DFT results

Within DFT (PBE), Al1 As4 In3 (space group P3m1, trigonal) is found to have an atomic volume of 28 Å³/atom.

Within DFT (PBEsol), Fe3 Ni2 (space group P4/mmm, tetragonal) (+2% biaxial strain in the (001) plane) is found to have a lattice constant a of 2.491 Å, a c of 17.76 Å, a ρ_calc of 8.589 g/cm^3, an average nearest-neighbour interatomic distance of 2.481 Å, a smallest first-neighbour distance of iron of 2.475 Å and a maximum first-shell bond length around iron of 2.578 Å.